Calculated properties

We ran hybrid DFT (HSE06) on TiGaCu3Se4 (P-43m) and found that its net magnetic moment is 0.00 μB/atom.
When Nb8Ga7InBa16O48 (Fm-3m) is calculated with Meep, on r2SCAN with the gap of HSE06, the wire-grid extinction ratio at 193 nm is 46.2 dB and the wire-grid transmittance at 193 nm is 27 %.
When Ga2MgGeN4 (Cmc2_1) is calculated with r2SCAN+rVV10, the density is 5.29 g/cm³ and the cohesive energy is 4.60 eV/atom.
We ran hybrid DFT (HSE06) on AlInAg2Te4 (Pc) and found that its computed least direct gap is 1.53 eV.
When AuRa (Pnma) is calculated with DFT (r2SCAN), the net magnetic moment is 0.00 μB/atom.
When AgLiH2 (Cmme) (non-spin-polarized) is calculated with DFT (r2SCAN), the volume is 9.4 Å³/atom.
When RuTi2O6 (P4_2/mnm) is calculated with DFT (r2SCAN), the density is 5.13 g/cm³, the energy above competing phases is 58 meV/atom and the cohesive energy is 6.19 eV/atom.
We ran DFT-PBEsol on the (301) surface of Zr2N (P42/mnm) and found that its work function is 3.15 eV.
When NbIr2B2 (C2/m) is calculated with Meep, on r2SCAN, the contrast of the mask's dense lines is 95.8 % and the mask's difference in best focus between two pitches is 6.1 nm.
We ran r2SCAN+rVV10 on Li2GeSe3 (Cc) and found that its bulk modulus is 32 GPa.
When NbMo2Al (P42/mmc) is calculated with DFT (r2SCAN), the ratio of the second-greatest to the greatest of the three principal plasma energies is 0.76, the share of sunlight that a flat surface absorbs is 38 %, the transmittance of daylight through a film 10 nm thick is 16 %, the plasmonic quality −ε1/ε2 at 633 nm is 0.00, the reflectance at 633 nm is 57 % and the contrast of the reflectance between polarisations at 633 nm is 2 points.
When Sr3YO4 (P2/c) is calculated with r2SCAN+rVV10, the least plasma energy over polarisations is 3.60 eV, the ratio of the second-greatest to the greatest of the three principal plasma energies is 0.92, the share of sunlight that a flat surface absorbs is 41 %, the transmittance of daylight through a film 10 nm thick is 97 %, the plasmonic quality −ε1/ε2 at 633 nm is 2.34 and the reflectance at 633 nm is 67 %.